Computed values

Crystal  Space group  Case  Functional  Remark  Result  expt.
zinc-blende aluminium phosphide  F-43m  -  RPBE  -  formation energy -0.63 eV/atom  formation enthalpy -166.5 kJ/mol (single crystal, 298 K)
Ba2LaTi3O9  P-3m1  -  PET-OMat-S (machine-learned potential)  -  B0 169 GPa  -
AuGaSe2  P3m1  at 3 GPa  DFT-PBE  doubtful  avg. Fermi velocity vF 2.901 10⁵ m/s  -
NbSbCl  P3m1  -  PBE+D3(BJ)  -  ρ_calc 6.412 g cm⁻³; nearest-neighbor distance averaged over all atoms 2.661 angstrom; lattice constant a 3.168 angstrom; c lattice constant 7.451 angstrom; average distance from the Nb site to its 3 nearest neighbors 2.509 angstrom  -
ordered In0.75Ga0.25P  P-4m2  -0.8% biaxial strain in the (001) plane  DFT-PBE  -  strain perpendicular to the (001) plane 0.793 %  -
AgLiCl2  R-3m  +0.5% uniaxial strain along [0001]  DFT-PBEsol  -  calculated smallest direct gap 2.868 eV  -
Hf2Si3C5  R3m  -  PET-MAD-S 1.6 (machine-learned potential)  -  lowest Γ-point phonon frequency excluding acoustic modes (imaginary reported as negative) 42.79 cm^-1  -
scheelite-type sodium rhenate(VII)  -  +1.2% biaxial strain in the (001) plane  DFT-PBEsol  without LO-TO splitting  highest-frequency Γ mode without LO–TO splitting 961 cm^-1  -
Pb2SnTiO6  P4/mmm  -  DFT-PBEsol  -  average volume per atom 12.7 Å3/atom  -
rock-salt TiN  Fm-3m  +0.5% uniaxial strain along [001]  DFT-PBE  -  density of states within about 0.2 eV of the Fermi energy 0.398 states/eV per atom; avg. Fermi velocity vF 7.365 10⁵ m/s  -
cubic SrSnO3  Pm-3m  -  DFT-PBE  -  lowest Γ-point phonon frequency excluding acoustic modes (imaginary reported as negative) 54.70 cm^-1; average high-frequency dielectric constant 4.423; directionally averaged long-wavelength refractive index 2.103; extraordinary minus ordinary refractive index 0.000  -
ordered W0.25Mo0.75S2  Pmm2  -  GFN1-xTB (tight binding)  doubtful: it relaxed to a cell whose proportions differ from the given one's by over 8%  electron band mass 0.83 m₀  -
V3C2F  P-4m2  -  DFT-PBE  -  magnetic moment per atom 0.31 μ_B/atom  -
Cd2AsVO6  Cmc2_1  -  DFT (r2SCAN)  -  largest atomic spin magnetic moment 1.790 Bohr magnetons  -
TiSnSe4  P-3m1  -  PBE+D3(BJ)  -  ρ_calc 5.747 g cm⁻³; nearest-neighbor distance averaged over all atoms 2.637 angstrom; lattice constant a 3.683 angstrom; c lattice constant 11.87 angstrom; average distance from the Ti site to its 6 nearest neighbors 2.586 angstrom  -
LaYH6O6  P-6  -1.2% biaxial strain in the (0001) plane  DFT-PBE  -  electron band mass 0.52 m₀  -
Cr2VAs2I2  C2/m  +2.4% uniaxial strain along [001], other dimensions held  DFT-PBEsol  -  largest atomic spin magnetic moment 2.961 Bohr magnetons; elastic strain energy 1.788 meV per atom; axial stress under uniaxial loading (tensile positive) 1.140 GPa  -
Sn2ZrPbO6  P4/mmm  -  DFT-PBEsol  -  electron band mass 0.25 m₀  -
Ge2ZrSiO6  Amm2  -  DFT (r2SCAN)  -  average volume per atom 12.7 Å3/atom  -
tetragonal strontium dicarbide  I4/mmm  -3% uniaxial strain along [110]  PBEsol+D4  -  elastic strain energy 5.957 meV per atom; axial stress under uniaxial loading (tensile positive) -3.706 GPa  -
germanium(II) iodide  -  two-dimensional structure, on the lattice of SnI2  DFT (LDA)  -  ionization potential (IP) 6.56 eV  -
bismuth selenide chloride  Pnma  -  DFT-PBE  -  lattice constant a 12.88 angstrom; b 4.158 angstrom; c lattice constant 7.804 angstrom; ρ_calc 5.138 g cm⁻³; nearest-neighbor distance averaged over all atoms 2.861 angstrom; shortest Bi–neighbor distance in the first coordination shell 2.817 angstrom  -
Nb2WVO8  Cmm2  -  DFT (r2SCAN)  not the ground state  magnetic moment per atom 0.23 μ_B/atom  -
In6P5As  P3m1  -  DFT-PBE  doubtful: the gap is so narrow that the bands may be inverted  electron band mass 0.03 m₀  -
trirutile zinc tantalate  -  -1.6% uniaxial strain along [110]  DFT-PBE  -  lattice constant a 4.759 angstrom; c lattice constant 9.323 angstrom; ρ_calc 8.230 g cm⁻³; nearest-neighbor distance averaged over all atoms 2.006 angstrom; shortest O–neighbor distance in the first coordination shell 1.984 angstrom; d_max from O to its first coordination shell 2.175 angstrom  -
SnPtS4  P-3m1  +1% biaxial strain in the (0001) plane  GW (G0W0 from PBE)  -  calculated band gap 1.16 eV  -
Ag4PdCuSn2  Pm  -  vdW-DF-C09  -  calculated band gap 0.00 eV  -
Zr3GeO8  Immm  +2% uniaxial strain along [010]  PET-MAD-S 1.6 (machine-learned potential)  -  elastic strain energy 5.633 meV per atom; axial stress under uniaxial loading (tensile positive) 7.465 GPa  -
Ti3VC2N2  R3m  -1.5% biaxial strain in the (0001) plane  DFT-PBEsol  -  average volume per atom 9.2 Å3/atom  -
GaAlWO6  P-421m  -  DFT-PBE  -  direction-averaged hole mass mh (harmonic mean) 1.741 m₀  -
cubic germanium monotelluride  -  -  DFT (r2SCAN)  -  B0 53 GPa  GeTe (R3m): bulk modulus 49.9 GPa
Ga2NP  P3m1  -  DFT-PBEsol  without LO-TO splitting  highest-frequency Γ mode without LO–TO splitting 562 cm^-1  -